{"compound": "bare TiN(100)", "system": "reaction Mo(CO)6 → Mo(CO)5* + CO* at a full inhibitor layer of octylphosphonic acid (bound by OctPO3H2 → PC8H18O3* + ½ H2; 5.0 per nm²), less one molecule per cell,, 1.78 nm² cell", "method": "optB88-vdW//r2SCAN+rVV10", "remark": "not checked against measurements; a surface atom is drawn up, over an unknown barrier; from a constrained structure, not a true saddle; its electronic state is in doubt", "transition-state energy relative to the separated reactants [eV]": 6.28, "reaction barrier from the adsorbed state [eV]": 6.98, "change in transition-state energy due to the inhibitor (inhibited − uninhibited, most favorable site on each) [eV]": 7.10}
{"compound": "clean Ru(10-10) surface", "system": "reaction Ru(EtCp)2 → Ru(EtCp)* + EtCp* (Ru(EtCp)2 = bis(ethylcyclopentadienyl)ruthenium) at a full inhibitor layer of aniline (bound by aniline → C6H6N* + ½ H2; 3.3 per nm²), 0.92 nm² supercell", "method": "rev-vdW-DF2//r2SCAN+rVV10", "remark": "not checked against measurements; from a constrained structure, not a true saddle; its electronic state is in doubt; r2SCAN+rVV10's magnetism here may be an artefact; the inhibitors move aside, over an unknown barrier", "transition-state energy relative to the separated reactants [eV]": 4.83, "change in transition-state energy due to the inhibitor (inhibited − uninhibited, most favorable site on each) [eV]": 7.57}
{"compound": "clean Cu(111) surface", "system": "reaction HfCl4 → HfCl3* + Cl* at a full inhibitor layer of 1,2-ethanedithiol (bound by ethanedithiol → C2H5S2* + ½ H2; 6.1 per nm²), less one molecule per cell,, 1.48 nm² supercell", "method": "rev-vdW-DF2//r2SCAN+rVV10", "remark": "not checked against measurements; a surface atom is drawn up, over an unknown barrier; an unconfirmed saddle; the reference layer relaxed to a lower form", "transition-state energy relative to the separated reactants [eV]": 0.78, "reaction barrier from the adsorbed state [eV]": 1.89, "change in transition-state energy due to the inhibitor (inhibited − uninhibited, most favorable site on each) [eV]": 1.42}
{"compound": "silicon (100) surface, 2×1 dimer reconstruction, with one chlorine atom on each dimer atom", "system": "reaction Cl* + HfCp(NMe2)3 → NMe2* + Hf(C5H5)Cl(NMe2)2 (HfCp(NMe2)3 = (cyclopentadienyl)tris(dimethylamido)hafnium), 1.18 nm² supercell", "method": "HSE06-D3(BJ)//r2SCAN+rVV10", "remark": "r2SCAN+rVV10 missed its lab check on barriers; a lower path may exist", "transition-state energy relative to the separated reactants [eV]": 0.67}
{"compound": "NH2/NH-terminated amorphous Si3N4 (4.3 NH2/nm², 4.3 NH/nm²)", "system": "reaction N-H* + Hf(NMe2)4 → N-Hf(NMe2)3* + HNMe2 (Hf(NMe2)4 = tetrakis(dimethylamido)hafnium) at a full inhibitor layer of 1,2-ethanedithiol (bound by ethanedithiol + NH2* → C2H5S2* + NH3; 3.4 per nm²), 1.16 nm² supercell", "method": "rev-vdW-DF2//r2SCAN+rVV10", "remark": "not checked against measurements; an unconfirmed saddle; its edge-sharing tetrahedra may be unusually reactive; one patch of a glass that a learned potential made; the reference layer relaxed to a lower form; the slab has a lower form", "transition-state energy relative to the separated reactants [eV]": 1.49, "reaction barrier from the adsorbed state [eV]": 2.20, "change in transition-state energy due to the inhibitor (inhibited − uninhibited, most favorable site on each) [eV]": 2.12}
{"compound": "amorphous WO3 surface bearing 4.1 OH groups per square nanometer, a model of the native oxide on W metal", "system": "reaction O-H* + HfCl4 → O-HfCl3* + HCl at a full inhibitor layer of butylphosphonic acid (bound by BuPO3H2 + OH* → PC4H10O3* + H2O; 1.4 per nm²), less one molecule per cell,, 1.46 nm² supercell", "method": "optB88-vdW//r2SCAN+rVV10", "remark": "not checked against measurements; one patch of a glass that a learned potential made", "transition-state energy relative to the separated reactants [eV]": -0.67, "reaction barrier from the adsorbed state [eV]": 0.48, "change in transition-state energy due to the inhibitor (inhibited − uninhibited, most favorable site on each) [eV]": 0.12, "reaction energy with the products still adsorbed, referenced to the separated reactants [eV]": -1.04, "reaction energy to the fully separated products, referenced to the separated reactants [eV]": -0.98}
{"compound": "unpassivated (010)-oriented NiSi (Pnma axes, with b the smallest lattice constant)", "system": "reaction [C6H5N]H* + Ru(EtCp)2 → [C6H5N]Ru(EtCp)* + EtCpH (Ru(EtCp)2 = bis(ethylcyclopentadienyl)ruthenium) at a full inhibitor layer of aniline (bound by aniline → C6H6N* + H*; 2.7 per nm²), less one molecule per cell,, 1.13 nm² supercell", "method": "optB88-vdW//r2SCAN+rVV10", "remark": "not checked against measurements; from a constrained structure, not a true saddle; the slab has a lower form", "transition-state energy relative to the separated reactants [eV]": 2.59}
{"compound": "clean W(110) surface", "system": "reaction [C8H18O3P]H* + HfCl4 → [C8H18O3P]HfCl3* + HCl at a full inhibitor layer of octylphosphonic acid (bound by OctPO3H2 → PC8H18O3* + ½ H2; 5.4 per nm²), 1.48 nm² supercell", "method": "rev-vdW-DF2//r2SCAN+rVV10", "remark": "not checked against measurements; from a constrained structure, not a true saddle", "transition-state energy relative to the separated reactants [eV]": 4.18, "reaction barrier from the adsorbed state [eV]": 4.62}
{"compound": "a-HfO2 with an OH site density of 6.7 sites/nm²", "system": "reaction O-[C3H9Si]* + HfI4 → O-HfI3* + [C3H9Si]I at a full inhibitor layer of (dimethylamino)trimethylsilane (bound by SiMe3(NMe2) + H* → SiC3H9* + C2H7N; 2.5 per nm²), 1.19 nm² supercell", "method": "ωB97M-V//r2SCAN+rVV10", "remark": "not checked against measurements; one patch of a glass that a learned potential made", "transition-state energy relative to the separated reactants [eV]": 0.87, "reaction barrier from the adsorbed state [eV]": 2.32, "reaction energy with the products still adsorbed, referenced to the separated reactants [eV]": -0.93, "reaction energy to the fully separated products, referenced to the separated reactants [eV]": -1.50}
{"compound": "O-precovered Mo(110) (θ = 0.5 ML, threefold hollows, 2×1 structure)", "system": "reaction Ru(tmm)(CO)3 → Ru(tmm)(CO)2* + CO* (Ru(tmm)(CO)3 = tricarbonyl(trimethylenemethane)ruthenium) at a full inhibitor layer of butanethiol (bound by BuSH → C4H9S* + ½ H2; 5.0 per nm²), 1.82 nm² supercell", "method": "optB88-vdW//r2SCAN+rVV10", "remark": "not checked against measurements; a higher saddle may lie on the way", "transition-state energy relative to the separated reactants [eV]": 2.45, "reaction barrier from the adsorbed state [eV]": 3.19, "change in transition-state energy due to the inhibitor (inhibited − uninhibited, most favorable site on each) [eV]": 2.86}
{"compound": "a-SiO2 with an OH site density of 4.1 sites/nm²", "system": "reaction O-H* + MoO2Cl2 → O-MoO2Cl* + HCl at a full inhibitor layer of phenol (bound by phenol + OH* → C6H5O* + H2O; 4.1 per nm²), less one molecule per cell,, 1.45 nm² supercell", "method": "r2SCAN+rVV10", "remark": "not checked against measurements; one patch of a glass that a learned potential made; the slab has a lower form", "transition-state energy relative to the separated reactants [eV]": 0.94, "reaction barrier from the adsorbed state [eV]": 1.52, "reaction energy with the products still adsorbed, referenced to the separated reactants [eV]": 0.78, "reaction energy to the fully separated products, referenced to the separated reactants [eV]": 0.34}
{"compound": "a-Al2O3 with an OH site density of 7.2 sites/nm²", "system": "reaction O-H* + InMe3 → O-InMe2* + CH4 (InMe3 = trimethylindium) at a full inhibitor layer of aniline (bound by aniline + OH* → C6H6N* + H2O; 4.5 per nm²), 1.11 nm² supercell", "method": "HSE06-D3(BJ)//r2SCAN+rVV10", "remark": "not checked against measurements; one patch of a glass that a learned potential made; the slab has a lower form", "transition-state energy relative to the separated reactants [eV]": 1.01, "reaction barrier from the adsorbed state [eV]": 1.55, "change in transition-state energy due to the inhibitor (inhibited − uninhibited, most favorable site on each) [eV]": 1.84, "reaction energy with the products still adsorbed, referenced to the separated reactants [eV]": 0.26, "reaction energy to the fully separated products, referenced to the separated reactants [eV]": -1.49}
{"compound": "native oxide of Co metal (wurtzite CoO(0001) model, 5.7 bridging OH groups per nm²)", "system": "reaction O-H* + MoO2Cl2 → O-MoO2Cl* + HCl at a full inhibitor layer of aniline (bound by aniline + OH* → C6H6N* + H2O; 3.6 per nm²), 1.40 nm² supercell", "method": "rev-vdW-DF2//r2SCAN+rVV10", "remark": "not checked against measurements; this method nearly closes the oxide's gap", "transition-state energy relative to the separated reactants [eV]": -1.13, "reaction barrier from the adsorbed state [eV]": 0.73, "change in transition-state energy due to the inhibitor (inhibited − uninhibited, most favorable site on each) [eV]": 0.13, "reaction energy with the products still adsorbed, referenced to the separated reactants [eV]": -1.65, "reaction energy to the fully separated products, referenced to the separated reactants [eV]": -1.18}
{"compound": "clean Pt(111) surface", "system": "reaction Ru(tmm)(CO)3 → C7H5O3Ru* + H* (by C-H scission; Ru(tmm)(CO)3 = tricarbonyl(trimethylenemethane)ruthenium) at a full inhibitor layer of pyridine (bound by pyridine → C5H4N* + ½ H2; 4.2 per nm²), less one molecule per cell,, 1.67 nm² supercell", "method": "rev-vdW-DF2//r2SCAN+rVV10", "remark": "not checked against measurements; the inhibitors move aside, over an unknown barrier; the top may be a constrained point on the way into the layer", "transition-state energy relative to the separated reactants [eV]": 0.67, "change in transition-state energy due to the inhibitor (inhibited − uninhibited, most favorable site on each) [eV]": 3.00}
{"compound": "hydroxylated wurtzite ZnO(0001), with 5.6 bridging OH per nm²", "system": "reaction O-H* + HfCp(NMe2)3 → O-Hf(C5H5)(NMe2)2* + HNMe2 (HfCp(NMe2)3 = (cyclopentadienyl)tris(dimethylamido)hafnium), 1.08 nm² cell", "method": "HSE06-D3(BJ)//r2SCAN+rVV10", "remark": "r2SCAN+rVV10 missed its lab check on barriers; a lower path may exist; other bonds change too; the polar slab has an unscreened field", "transition-state energy relative to the separated reactants [eV]": -2.22}
{"compound": "clean Co(0001) surface", "system": "reaction Ru(acac)3 → C15H20O6Ru* + H* (by C-H scission; Ru(acac)3 = tris(acetylacetonato)ruthenium), 1.47 nm² supercell", "method": "RPBE//r2SCAN+rVV10", "remark": "r2SCAN+rVV10 missed its lab check on barriers; a higher saddle may lie on the way", "transition-state energy relative to the separated reactants [eV]": 3.24}
{"compound": "germanium (100) surface, 2×1 dimer reconstruction, with one hydrogen atom on each dimer atom", "system": "reaction Ge-H* + MoF6 → Ge-F* + MoHF5, 1.28 nm² supercell", "method": "rev-vdW-DF2//r2SCAN+rVV10", "remark": "r2SCAN+rVV10 missed its lab check on barriers; a higher saddle may lie on the way; the path was followed in a higher electronic state", "transition-state energy relative to the separated reactants [eV]": 0.38}
{"compound": "hydroxylated monoclinic ZrO2(-111), with 4.5 bridging OH per nm²", "system": "reaction [C5H7O2]* + Zr(NMe2)4 → NMe2* + [C5H7O2]Zr(NMe2)3* (Zr(NMe2)4 = tetrakis(dimethylamido)zirconium) at a full inhibitor layer of acetylacetone (enol) (bound by Hacac + OH* → C5H7O2* + H2O; 3.0 per nm²), 1.33 nm² cell", "method": "rev-vdW-DF2//r2SCAN+rVV10", "remark": "not checked against measurements; a higher saddle may lie on the way; an unconfirmed saddle", "transition-state energy relative to the separated reactants [eV]": 2.10, "reaction barrier from the adsorbed state [eV]": 2.66}
{"compound": "OH-passivated 4H-SiC(0001) (one Si–OH bond per topmost Si)", "system": "reaction O-H* + Mo(PhEt)2 → O-Mo(PhEt)(PhEt·H)* (Mo(PhEt)2 = bis(ethylbenzene)molybdenum), 0.98 nm² supercell", "method": "r2SCAN+rVV10", "remark": "this method missed its lab check on barriers; a lower path may exist; crowded by its periodic images; on the hexagonally stacked one of this polytype's two terraces", "transition-state energy relative to the separated reactants [eV]": 1.50}
{"compound": "native oxide of molybdenum, modeled as amorphous MoO3 with 4.1 OH per nm²", "system": "reaction Ru(EtCp)2 → C14H17Ru* + H* (by C-H scission; Ru(EtCp)2 = bis(ethylcyclopentadienyl)ruthenium) at a full inhibitor layer of ethanol (bound by EtOH + OH* → C2H5O* + H2O; 3.4 per nm²), less one molecule per cell,, 1.46 nm² supercell", "method": "rev-vdW-DF2//r2SCAN+rVV10", "remark": "not checked against measurements; from a constrained structure, not a true saddle; its electronic state is in doubt; one patch of a glass that a learned potential made", "transition-state energy relative to the separated reactants [eV]": 0.48, "change in transition-state energy due to the inhibitor (inhibited − uninhibited, most favorable site on each) [eV]": 0.22}
{"compound": "2×1 reconstruction of the Si0.5Ge0.5 (100) surface terminated with one hydrogen per dimerized atom", "system": "reaction Ge-H* + MoOCl4 → Ge-Cl* + MoHOCl3, 1.22 nm² supercell", "method": "HSE06-D3(BJ)//r2SCAN+rVV10 with a ωB97M-V cluster correction", "remark": "r2SCAN+rVV10 missed its lab check on barriers; one random arrangement of the alloy", "transition-state energy relative to the separated reactants [eV]": -0.13}
{"compound": "bare CoSi2(111), ending in a Si-Co-Si trilayer", "system": "reaction RuO4 → RuO3* + O* (with further changes of bonds), 1.10 nm² cell", "method": "r2SCAN+rVV10", "remark": "this method missed its lab check on barriers; a higher saddle may lie on the way; a structure isn't fully relaxed; other bonds change too", "transition-state energy relative to the separated reactants [eV]": -6.91, "maximum barrier from a local minimum on the reaction path [eV]": 0.38}